DFT results

Formula & Symmetry & Case & Functional & Net spin on all the C atoms [electrons] & Net spin on all the Si atoms [electrons] & Net spin on all the Ta atoms [electrons] \\
\hline
4H-SiC & P6$_3$mc, no. 186 & Si-site Ta (TaSi), 4H polytype, charge -1, spin 1, on the quasi-cubic site of Si, about C3v symmetry & r2SCAN on HSE06 geometries & 0.47 & 0.52 & 1.01 \\